Calculated properties

1. bare hexagonal La2O3(0001), C atom (bonded to 3 H and Si; one of 3 alike) of intact adsorbed SiMe3(NMe2), coverage 0.83 per nm²: r2SCAN ΔSCF on r2SCAN+rVV10 geometries (remark: its lab check passed, but had no case like this; a little less sure, as it converged slowly) E_B(C 1s) (adsorbate-free surface E_vac = 0, calibrated to one experimental line) 288.96 eV
2. clean monoclinic HfO2(001) surface, surface Hf atom (bonded to 6 O; 0.8 Å below the adsorbate-free surface's top heavy atom) beside intact adsorbed SiH4, adsorption density 0.95 nm⁻²: r2SCAN on r2SCAN+rVV10 geometries (remark: the surface is metastable, as it has a lower form; at best metastable, as a reacted form is lower; a bond of the surface opens) ground-state q_Bader(Hf) 2.65 e, Bader charge on Hf in the core-hole state, including the charge of the hole 2.79 e
3. antipolar orthorhombic (Pbca) HfO2 doped with 12.5 cat.% Y, charge-compensated by oxygen vacancies on 3.12% of the O sites, in-plane lattice fixed to the polar phase's (111) plane at -2% biaxial strain, most stable orientation of this phase, one Hf28Y4O62 special quasirandom structure: HSE06 on r2SCAN+rVV10 geometries (remark: not checked against measurements) calculated electronic band gap (counting any defect levels) 5.68 eV
4. C-type O3Y2, vanadium dopant on an Y site, at the Y site with 6 O neighbors (average distance 2.28 Å), spin moment 1 μB in the +1 charge state and 2 μB in the 0 charge state: HSE (remark: a real capture probably passes through an excited state; the host also self-traps holes; such barriers missed their lab check, and real ones can be far lower) Marcus-theory energy barrier to hole capture, initial charge 0 0.39 eV
5. MgO (Fm-3m), Ga on Mg's site next to a vacancy of O, in its lowest form at each charge: r²SCAN (remark: the supercell may bias an open shell's anisotropy; not checked against measurements) minimum principal component of the elastic dipole tensor for q = 0 (positive = expansive) 5.0 eV, P_2 (q = 0), elastic dipole tensor eigenvalue with P_1 ≤ P_2 ≤ P_3 (positive for expansion) 8.3 eV, maximum eigenvalue of the elastic dipole tensor P_ij for q = 0 (positive = expansive) 8.3 eV
6. IrCl(CO)3* dissociation to Ir(CO)3* + Cl* on B/Ir(111) with 21.3 B atoms/nm², supercell area of 1.03 nm²: r2SCAN+rVV10//rev-vdW-DF2 (remark: the same calculation in rev-vdW-DF2 missed its lab check on clean surfaces' barriers; the surface itself rearranges; the layer rearranges into a higher form than its reference, and a lower one may exist; the search may have missed a lower arrangement of the layer; no saddle, as the path falls straight to the products) E_max(proposed path) − E(gas-phase reactant) -2.66 eV
7. Al2MgO4 spinel, Ag dopant on a Mg site (Ag_Mg): HSE zero-phonon energy for electron capture at a centre of charge 0 4.60 eV, relaxation energy for electron capture in charge state 0 1.04 eV, ⟨ħω⟩ (e⁻ capture, initial q = 0) 89 meV, lower limit on the Huang–Rhys factor for electron capture by a center of charge 0 11.6, classical NMP barrier (e⁻ capture, initial charge state 0) 3.06 eV, peak emission energy E_em for electron capture at charge 0 (if radiative) 3.56 eV
8. a bilayer of PtSSe (S-Pt-Se from the bottom) sliding from AbC AbC to AbC BcA stacking, sites lettered from the bottom, anions in capitals: optB86b-vdW (remark: not checked against measurements; sensitive to the choice of valence shells) interlayer binding energy, AbC AbC stacking 26.03 meV/Å², ΔE_slide out of AbC AbC stacking 57.16 meV per unit cell, interlayer sliding barrier per area (AbC AbC start) 5.023 meV/Å², sliding energy barrier from AbC BcA stacking 8.01 meV per unit cell, maximum interlayer shear stress for sliding out of AbC AbC stacking 1155 MPa